{"formula": "Ni3Sb", "sg": "Pm-3n", "case": "Bi_{Sb}, 1 of 8 replaced", "xc": "r²SCAN", "electronic density of states near the Fermi level (within about 0.4 eV) [states/eV per atom]": 1.097}